Calculated properties

formula & case & method & remark & activation energy of diffusion [eV] \\
\hline
additional He atom in a-Ta2N & averaged over cells, excluding ZPE & PBEsol on rescaled r²SCAN geometries & not checked against measurements; a cell of the glass isn't fully settled; the settled glass's own saddles weren't calculated, which makes the barrier unsure; a most stable site has a host atom moved to another place, and a lower one may have been missed; one hop may have a higher saddle; for H in metallic glasses such barriers are mostly above the measured ones; a learned potential made the glass & 2.59 \\
an extra C atom in amorphous W36Si14N50 & in one cell, at the highest saddle of the easiest endless path, with nearby atoms N 1.29, W 2.18, W 2.28 Å away, without zero-point energy & PBEsol on rescaled r²SCAN geometries & not checked against measurements; the glass itself settled at a site, which makes this unsure; the glass itself settled at a saddle, which makes this unsure; a most stable site has a host atom moved to another place, and a lower one may have been missed; for H in metallic glasses such barriers are mostly above the measured ones; a learned potential made the glass & 2.91 \\
additional Cl atom in a-Ir45Ta55 & averaged over cells, excluding ZPE & PBEsol on rescaled r²SCAN geometries & not checked against measurements; the glass itself settled at a site, which makes this unsure; a most stable site has a host atom moved to another place, and a lower one may have been missed; an unconverged hop may be higher; a site's energy may be too low, if the glass itself settled; for H in metallic glasses such barriers are mostly above the measured ones; a learned potential made the glass & 2.50 \\
additional C atom in a-W4N & in one cell, at the highest saddle of the easiest endless path, with nearby atoms W 1.94, W 1.96, W 2.22, W 2.28, W 2.30 Å away, without zero-point energy & r2SCAN & not checked against measurements; the glass itself settled at a site, which makes this unsure; a cell of the glass isn't fully settled; the settled glass's own saddles weren't calculated, which makes the barrier unsure; a most stable site has a host atom moved to another place, and a lower one may have been missed; for H in metallic glasses such barriers are mostly above the measured ones; a learned potential made the glass & 2.48 \\